Simulation summary

Calculations on LaCo2P (Cmmm) (no spin) with optB88-vdW yield a calculated band gap of 0.00 eV.
Calculations on LuFeSi (Pnma) with MS2 yield a calculated band gap of 0.00 eV.
Calculations on Zr2CoNiSi2 (C2/m) (+1.5% uniaxial strain along [100]) with HSE06 yield a calculated band gap of 0.00 eV.
Calculations on AgLaSe2 (R-3m) with HSE06 yield a calculated band gap of 2.64 eV.
Calculations on Zr2Nb2Ta4SiGe3 (I4mm) (+0.8% uniaxial strain along [001]) with PBEsol yield a calculated band gap of 0.00 eV.
Calculations on IrNi5 (P-62m) with HSEsol yield a calculated band gap of 0.00 eV.
Calculations on Zr2Pt2GaAl (P-6m2) (+2.25% shear strain between [1-100] and [0001]) with PBEsol yield a calculated band gap of 0.00 eV.
With HSE06, we obtain for Tl2SeCl4Br2 (I4/mmm) (-3% biaxial strain in the (001) plane) a calculated band gap of 2.96 eV.
With HSE06, we obtain for CrRu2Ni9 (P4/mmm) a calculated band gap of 0.00 eV.
With SCAN, we obtain for YCuS2 (C2/m) a calculated band gap of 1.84 eV.
Calculations on K2Ag2TiS4 (P1) with OFR2 yield a calculated band gap of 0.37 eV.
With PBEsol, we obtain for orthorhombic barium disilicide (Pnma) a calculated band gap of 0.63 eV. Experiment gives it a band gap of 1.3 eV.
Calculations on Pb3Sn2CdTe6 (C2/m) (at 1.5 GPa) with SOGGA11 yield a calculated band gap of 0.00 eV.
Calculations on CaV2Se4 (Pnma) with r²SCAN yield a calculated band gap of 0.00 eV.
With PBE0, we obtain for SnCd4S3Se2 (R3m) a calculated band gap of 2.12 eV.
Calculations on phosphorus trifluoride (P63) (at 2 GPa) with r²SCAN+D3(BJ) yield a calculated band gap of 6.31 eV.
With rev-vdW-DF2, we obtain for chromium disulfide (Fmm2) a calculated band gap of 0.57 eV.
Calculations on MoRuCo (Amm2) (-0.5% biaxial strain in the (001) plane) with MGGAC yield a calculated band gap of 0.00 eV.
With r²SCAN+D3(BJ), we obtain for C10H16N2O2 (P-1) (at 1 GPa) a calculated band gap of 3.27 eV.
Calculations on TaS2 (Fmm2) (started as Fmm2) with r²SCAN+rVV10 yield a calculated band gap of 0.00 eV.
Calculations on Ag2ZnGeSe3Te (Cm) with HSE06 yield a calculated band gap of 0.55 eV.
Calculations on Co6Cu2FeNi (Amm2) (on the lattice of Co6Pd2FeNi) with GAM yield a calculated band gap of 0.00 eV.
Calculations on KAuSe2 (P4/mbm) with DD-r²SCANH yield a calculated band gap of 1.73 eV.
Calculations on K2NiF4-type dicalcium silicate (at 8 GPa) with DSH yield a calculated band gap of 7.78 eV.